Calculated properties

## Fe$_7$Cr$_6$ in R$\bar{3}$m
GGA-PBEsol results
remark: doubtful
average DOS within approximately ±0.4 eV of the Fermi level: 1.361 states/eV per atom
DOS spin polarization near E$_F$: 0.81 %
maximum local spin moment: 0.759 μ_B

## hollandite TiO$_2$ in I4/m
r²SCAN results
effective mass of electrons: 1.63 m₀
experiment: TiO2 (anatase, I41/amd): electron mass 1 m_e (single crystal)

## C12H12S4 in P21/c
r²SCAN+D3(BJ) results
min. H–1NN distance: 1.089 Å
maximum first-shell H–neighbour separation r$_{max}$: 1.095 Å

## Al$_2$SeS in R3m
rev-vdW-DF2 results
effective mass of electrons: 0.47 m₀